Calculated properties

Calculations on Cd(HCO2)2 in Pnnm with DFT (r2SCAN) yield an electronic contribution to the dielectric constant of 2.66, a min ω_opt(Γ) of -113 cm-1 and a wavenumber of the highest vibrational mode at the Brillouin zone center with TO–LO splitting of 3047 cm-1.
With DFT (r2SCAN), we obtain for LuBi2S4Cl in C2/m an electronic contribution to the dielectric constant of 7.76, a min ω_opt(Γ) of 37 cm-1, a wavenumber of the highest vibrational mode at the Brillouin zone center with TO–LO splitting of 307 cm-1 and a mean infrared-active phonon frequency of 57 cm-1.
With DFT (r2SCAN), we obtain for NaTeO3 in Ima2 an electronic contribution to the dielectric constant of 3.61, a frequency of the lowest-lying optical mode of -46 cm-1 and a wavenumber of the highest vibrational mode at the Brillouin zone center with TO–LO splitting of 802 cm-1.
Calculations on Na3GaAl2F12 in P1 with DFT (r2SCAN) yield an electronic contribution to the dielectric constant of 1.77, a frequency of the lowest-lying optical mode of 36 cm-1 and a wavenumber of the highest vibrational mode at the Brillouin zone center with TO–LO splitting of 758 cm-1.